{"compound": "IrCoCu2Al4", "space_group": "Cmm2", "system": "neutral vacancy on the cobalt sublattice (V_Co), 32-site supercell", "method": "DFT (r2SCAN)", "DOS within ~0.4 eV of E_F [states/eV per atom]": 0.171}
{"compound": "Cd5HgS6", "space_group": "P3m1", "system": "neutral vacancy on the sulfur sublattice (V_S) (site 1 of 6), 36-site supercell", "method": "PBE+D3(BJ)", "theoretical widest gap in the density of states around E_F [eV]": 0.875, "theoretical gap between the highest occupied and lowest unoccupied levels [eV]": 0.875}
{"compound": "Zr3Ga2", "space_group": "P4/mbm", "system": "(100) surface, 7.3 Å film", "method": "DFT (PBEsol)", "DOS within ~0.2 eV of E_F [states/eV per atom]": 1.423}
{"compound": "GaBAl6N8", "space_group": "F-43m", "method": "DFT (PBEsol)", "ΔH_f [eV/atom]": -1.23}
{"compound": "CdI2-type PtO2", "system": "two-dimensional structure, 1-layer", "method": "revTPSS", "CBM depth below vacuum [eV]": 5.18}
{"compound": "WAs", "space_group": "I41md", "system": "(110) surface, 3.5 Å film", "method": "DFT-LDA", "work function [eV]": 4.74}
{"compound": "tetragonal ZrOS(100) surface", "space_group": "P4/nmm", "system": "d_slab = 3.6 Å", "method": "rSCAN", "remark": "doubtful: it includes the strain energy of another functional's geometry", "surface energy per unit area [J/m2]": 0.44}
{"compound": "SnPtS2Se2", "space_group": "P2/m", "system": "two-dimensional structure, 2 ML", "method": "DFT-LDA", "ionization energy [eV]": 5.83}